At the DFT (r2SCAN) level, trigonal Be2Zr3Si2Sb2 (P-3m1) shows a shear modulus of 86 GPa and a Young's modulus of 205 GPa.

At the DFT (r2SCAN) level, Ga8SbAs7 (F-43m) shows a volume of 23.4 Å³/atom.

According to HSEsol, NaBi7Cu7RuO8Se8 (Pm) has a theoretical band gap of 0.89 eV.

At the r²SCAN+rVV10 level, orthorhombic ZnAg2SiSe4 (I222) shows a volume of 22.8 Å³/atom.

At the DFT (r2SCAN) level, tetragonal Bi2Zr10CaSrN5 (P-4m2) shows a magnetic moment of 0.00 μB/atom.

According to DFT (r2SCAN), tetragonal Y5SiSe4 (I4/m) has a density of 5.40 g/cm³, an energy above competing phases of 0 meV/atom, a cohesive energy of 5.42 eV/atom and a states at Fermi level of 0.39 per eV per atom.

According to r²SCAN+rVV10, rhombohedral In7P5Te3 (R3m) has a density of 5.20 g/cm³, an energy above competing phases of 33 meV/atom and a cohesive energy of 3.25 eV/atom.

According to DFT (r2SCAN), monoclinic ordered Hf0.5Zr0.5O2 (P2/c) has a volume of 14.2 Å³/atom.

At the hybrid DFT (HSE06) level, cubic NbAlBaRaO6 (F-43m) shows a theoretical least direct gap of 4.51 eV and a theoretical band gap with spin-orbit coupling of 4.35 eV.

At the DFT (r2SCAN) level, tetragonal RuSn2Ba3O9 (P4/mmm) shows a formation energy of -2.30 eV/atom.

According to the study of doping limits (r²SCAN, against HSE06's band edges), trigonal Pt2TlSe3 (P-3m1) has a p-type doping limit above the valence-band top of -0.65 eV.

According to DFT (r2SCAN), tetragonal Ir2RuO6 (P4_2/mnm) has a largest atomic moment of 0.55 μB, a magnetisation of 0.03 T, a size of the spin polarisation at Fermi level of 3 % and a lead of parallel spins over the best other order of 11 meV per magnetic atom.